First-principles data

DFT (r2SCAN) predicts that C54 TiSi2 with S substituted on Ti sites at the (101) twin boundary (one solute atom per 0.80 nm², with a the shortest axis and c the longest) (remark: not checked against measurements) has an E_seg,min (from a substitutional site in bulk TiSi2, negative if bound) of -0.40 eV.